Calculated properties

We ran PBEsol on the NbMoSi (001) surface in Pnma (film thickness 12.0 Å) and found that its work function φ is 4.55 eV.
We ran HSEsol on a (110) film of RhCu4Al5 (parent-cubic {310} orientation, thickness of about 9 Å, with replacement of the outermost copper by nickel) and found that its work function φ is 4.36 eV.
We ran HSE06 on the SrMnSb2 (101) surface in P4/nmm (film thickness 8.1 Å) (remark: not the ground state; doubtful) and found that its work function φ is 3.78 eV.
We ran BEEF-vdW on a (11-20) film of Ba3Au (~14 Å thick, outermost Au replaced by Pd) and found that its work function φ is 2.53 eV.
We ran r2SCAN on a (110) film of Ta4Nb4Mo (about 14 Å thick (on the ordered crystal's own axes), with V for the outermost Nb) and found that its work function φ is 4.56 eV.
We ran HSE06 on the LaRhIn2 (001) surface in Cmcm (film thickness 11.9 Å) and found that its work function φ is 3.91 eV.
When the Pt2Pd8Bi (100) surface in C2/m (film thickness 13.8 Å) is calculated with HSEsol, the work function φ is 5.26 eV.
When the VNi3 (100) surface in Pmmn (film thickness 8.1 Å) is calculated with LDA, the work function φ is 5.26 eV.
When the BaSrZnAl (11-20) surface in R3m (film thickness 4.5 Å) is calculated with HSE06, the work function φ is 2.57 eV.
We ran HSE06 on the PtNiGa (110) surface in C2/m (film thickness 10.2 Å) and found that its work function φ is 4.85 eV.
We ran r2SCAN on a neutral V_C center in a sheet of Ta3CSe3 (28 atoms/cell) and found that its work function φ is 4.92 eV.
We ran LDA on the ZrIr (001) surface in Cmcm (film thickness 6.5 Å) and found that its work function φ is 3.89 eV.
When the YSc2N (11-20) surface in R-3m (film thickness 9.7 Å) is calculated with v2-sregTM, the work function φ is 3.22 eV.
When the Cu5Zn2Al (100) surface in I4/mmm (film thickness 5.6 Å) is calculated with r2SCAN, the work function φ is 4.53 eV.
When the TaZn8 (100) surface in I4/mmm (film thickness 16.3 Å) is calculated with r²SCAN+SOC, the work function φ is 4.31 eV.
We ran r²SCAN+SOC on the (110) surface of Ta2MoGa in P4/mmm (9.4 Å film) and found that its work function φ is 4.93 eV.
When the La2Rh2Pd (100) surface in P4/mbm (film thickness 3.7 Å) is calculated with HSE06, the work function φ is 2.67 eV.
We ran r2SCAN on a neutral Te vacancy (next to 3 Hf) in a sheet of Hf2TiTe6 (27-atom cell) and found that its work function φ is 4.66 eV.
We ran r2SCAN on the Nb4W3Mo2 (10-10) surface in P-3m1 (film thickness 3.9 Å) and found that its work function φ is 4.09 eV.
We ran PBEsol on the Cs2TlMnCl6 (110) surface in Fm-3m (film thickness 14.9 Å) and found that its work function φ is 5.08 eV.
When the LaAu4AgGa2 (11-20) surface in R-3m (film thickness 4.4 Å) is calculated with HSEsol, the work function φ is 4.08 eV.
When the Sr2ZnGeN (010) surface in P2_1/m (film thickness 9.4 Å) is calculated with HSE06, the work function φ is 3.28 eV.
When the HfNbCN (11-20) surface in P3m1 (film thickness 6.2 Å) is calculated with r2SCAN, the work function φ is 3.95 eV.
We ran r2SCAN on the Mn4Fe2PtNi3 (110) surface in P4mm (film thickness 6.0 Å) and found that its work function φ is 4.48 eV.
We ran LDA on the Mg3PdIn (001) surface in C2/m (film thickness 8.7 Å) and found that its work function φ is 3.85 eV.
When a (001) film of Mg2Zr2Zn (about 10 Å thick (on the ordered crystal's own axes), with Hg for the outermost Mg) is calculated with HSE06, the work function φ is 3.86 eV.
We ran HSE06 on the TaMo2N3 (10-10) surface in P-31m (film thickness 8.6 Å) and found that its work function φ is 3.73 eV.
We ran HSE06 on Bi substituting for Se in a sheet of ScSbSeTe2 (1 in 4) (remark: doubtful) and found that its work function φ is 5.35 eV.
When the (110) surface of ScIrBi in F-43m (9.0 Å film) is calculated with LDA, the work function φ is 4.03 eV.
We ran HSE06 on the LaHfGe3 (11-20) surface in P6_3/mmc (film thickness 9.6 Å) and found that its work function φ is 4.06 eV.
Experimentally, Ga (Cmce) has a work function of 4.32 eV (polycrystal, photoelectric effect). When the (010) surface plane of Ga (gallium) in Cmcm (film thickness 8.0 Å) is calculated with LDA+SOC, the work function φ is 4.56 eV.
We ran AM05 on the (11-20) surface of Pt2SnBi in P-6m2 (6.4 Å film) and found that its work function φ is 4.18 eV.